Calculated properties

At the r²SCAN+rVV10 level, the reaction CoCp(CO)2 → Co(C5H5)(CO)* + CO (neutral ligand's displacement) on monoclinic HfO2(-111) with hydroxyl coverages of 2.3 OH/nm² (terminal) and 2.3 OH/nm² (bridging) (surface cell area 1.31 nm²) (remark: its electronic state is in doubt) shows a Bader charge of reacting O (TS) of -1.25 e, a Bader charge of reacting Co (TS) of 0.93 e and a Bader charge of reacting C (TS) of 0.80 e.
At the r²SCAN+rVV10 level, the reaction Ge-O-H* + GaMe3 → Ge-O-GaMe2* + CH4 (next cycle's ligand exchange; following O-H* + GeCl4 → O-GeCl3* + HCl and then O-GeCl3* + H2O → O-GeCl2(OH)* + HCl and then O-GeCl2(OH)* + H2O → O-GeCl(OH)2* + HCl and then O-GeCl(OH)2* + H2O → O-Ge(OH)3* + HCl; the grafted Ge is bonded to one O of the surface) on α-cristobalite SiO2(101) with 4.9 single silanols per nm² (1.63 nm² cell) (remark: charges from the smooth valence density) shows a Bader partial charge q of the O reaction center in the transition state of -1.25 e, a Bader partial charge q of the H reaction center in the transition state of 0.47 e, a Bader partial charge q of the Ga reaction center in the transition state of 1.38 e and a Bader partial charge q of the C reaction center in the transition state of -0.50 e.